DFT results

[WC] rhombohedral Al4 Cd1 S1 Sb4 in R3m, no. 160: average volume per atom = 28.5 Å^3/atom
[PET-OMAD-S (machine-learned potential)] trigonal Ag1 S1 Se1 Y1 in P3m1, no. 156, 1/1 SL: average volume per atom = 23.5 Å^3/atom
[SCAN0] MgZnPbSnS4 in P2/m, +2.4% uniaxial strain along [010]: theoretical band-gap energy = 1.30 eV
[r²SCAN] AgCd2TlSe4 in I-42m: average volume per atom = 29.1 Å^3/atom
[PBEsol] MgZr2 in C2/m: DOS within ~0.4 eV of EF = 0.909 states/eV per atom
[PBEsol] trigonal Ge2 In1 Te3 in P3̄m1, no. 164: average volume per atom = 26.8 Å^3/atom
[HSE06] tetragonal La1 Si1 Zn1 in P4/nmm, no. 129, constrained to the LaZnAl lattice: DOS within ~0.2 eV of EF = 0.690 states/eV per atom
[AM05] monoclinic Al4 N3 P1 in Cm, no. 8, sheared by +2.25% between the [010] and [100] axes: theoretical lowest direct band-gap energy E_dir = 0.393 eV
[PBEsol] LiTiRhPb in F-43m: theoretical band-gap energy = 1.04 eV
[PBEsol] orthorhombic Ag2 Cu1 In1 in Pmm2, no. 25: DOS within ~0.2 eV of EF = 0.289 states/eV per atom, ⟨vF⟩ = 11.27 10⁵ m/s, intraband plasma frequency ωp (isotropic average) = 8.517 eV, direction-averaged resistivity scaling figure of merit (ρ0λ) = 8.619 10⁻¹⁶ Ω m²
[r2SCAN+SOC] Lu4Pt4AlGa in C2/m: DOS within ~0.4 eV of EF = 0.565 states/eV per atom, enthalpy of mixing ΔH_mix from the Immm end members Lu₂Pt₂Al and Lu₂Pt₂Ga = -1.999 meV per atom
[GAM] AuAgIn3Sn in Pmm2, at 4.5 GPa: average volume per atom = 25.0 Å^3/atom
[PBEsol] GaB2P3 in P3m1: stiffness matrix element C44 = 78.41 GPa, Poisson's ratio (Voigt–Reuss–Hill average) = 0.217, Vickers hardness (empirical model) = 12.97 GPa, polycrystalline P-wave velocity = 8.120 km s⁻¹, transverse wave speed cT in a polycrystalline solid = 4.879 km s⁻¹, elastic-constant Debye temperature TD = 664.5 K
[rVV10] orthorhombic stannous telluride in Pnma, no. 62, (100)-plane biaxial strain: -1% (remark: without LO-TO splitting): highest Γ-point phonon frequency = 130 cm^-1
[PET-OMAD-S (machine-learned potential)] hexagonal Cs1 Rb1 S1 in P6₃/mmc, no. 194: ΔEf = -1.01 eV atom⁻¹
[PBEsol] orthorhombic Ag1 Cd3 Ta6 in Amm2, no. 38: average volume per atom = 18.3 Å^3/atom
[PBEsol] Lu2RuNi3 in R-3m: stiffness matrix element C33 = 258.6 GPa, stiffness matrix element C44 = 57.65 GPa, Poisson's ratio (Voigt–Reuss–Hill average) = 0.328, polycrystalline P-wave velocity = 4.520 km s⁻¹, transverse wave speed cT in a polycrystalline solid = 2.285 km s⁻¹, elastic-constant Debye temperature TD = 311.1 K
[PBEsol] rhombohedral Co1 Nb1 O3 in R3̄, no. 148: average volume per atom = 10.5 Å^3/atom
[PBEsol+SOC] rhombohedral C1 Mo1 N1 Ta1 in R3m, no. 160: DOS within ~0.2 eV of EF = 0.362 states/eV per atom, ⟨vF⟩ = 5.497 10⁵ m/s
[HSE06] orthorhombic ordered Mg₀.₅Zn₀.₅O in Pmn2₁, no. 31, (001)-plane biaxial strain: +1.6%: theoretical band-gap energy = 3.50 eV; vs lab value: Mg0.5Zn0.5O (alloy): band gap 4.5 eV (film, metastable solid solution)
[r2SCAN+rVV10] orthorhombic Co1 Mn1 Ni1 Pt1 in Pmmm, no. 47, (001)-plane biaxial strain: +1.5%: DOS within ~0.2 eV of EF = 0.509 states/eV per atom, ⟨vF⟩ = 5.175 10⁵ m/s, spin polarization P close to the Fermi level = -31.31 %, largest on-site spin moment = 3.873 μB
[SCAN] MgZrO3 in R3c: theoretical lowest direct band-gap energy E_dir = 5.355 eV
[rVV10] trigonal Se1 Te3 W1 Zr1 in P3m1, no. 156: lowest zone-center optical phonon frequency (negative if imaginary) = 18.86 cm^-1
[TM] D022 vanadium trialuminide, [100] axis strained uniaxially by +1.6%: DOS within ~0.2 eV of EF = 0.237 states/eV per atom, ⟨vF⟩ = 2.002 10⁵ m/s, E(ε) − E(0) = 2.341 meV per atom, uniaxial stress σ (positive in tension) = 3.076 GPa
[HSE06] MgZnSSe in R3m, -2.4% biaxial strain in the (10-10) plane, other dimensions held: theoretical lowest direct band-gap energy E_dir = 3.202 eV
[r2SCAN+D4] trigonal Au2 Ba1 Te2 in P3̄m1, no. 164: theoretical band-gap energy = 0.00 eV
[GFN1-xTB (tight binding)] monoclinic Ag2 Br4 Pb1 in C2/m, no. 12, ε_biax = +1.5% in the (010) plane, all other strains zero (remark: doubtful: it relaxed to a cell whose proportions differ from the given one's by over 8%): lowest zone-center optical phonon frequency (negative if imaginary) = 32.57 cm^-1
[vdW-DF3-opt2] trigonal silver thioaluminate in P3m1, no. 156, sheared by +3.38% between the [0001] and [112̄0] axes: theoretical lowest direct band-gap energy E_dir = 1.747 eV; vs lab value: unstrained AgAlS2 (chalcopyrite, I-42d): band gap 3.13 eV
[r²SCAN] tetragonal Al1 As1 In2 Sb2 in I4̄m2, no. 119: ΔEf = -0.28 eV atom⁻¹
[r2SCAN+D3(BJ)] triclinic As2 Cd2 Cu1 O8 in P1̄, no. 2: largest on-site spin moment = 0.695 μB
[PBEsol] In2AlP2As in P3m1: electron effective mass = 0.07 m0
[TPSS] hexagonal In1 Zr3 in P6₃/mmc, no. 194: DOS within ~0.2 eV of EF = 0.939 states/eV per atom